DFT results

1. oxygen vacancy, amorphous InGaZnO4, 3 K/ps cooling, S7 (168-atom structural model): r²SCAN + transition-state theory (remark: a learned potential made the glass; not checked against measurements; the highest saddle's energy is only estimated) log10 D (cm²/s) at 100 °C, q = +2 -19.5, log10 D (cm²/s) at 200 °C, q = +2 -16.1, log10 D (cm²/s) at 300 °C, q = +2 -13.8, log10 D (cm²/s) at 400 °C, q = +2 -12.3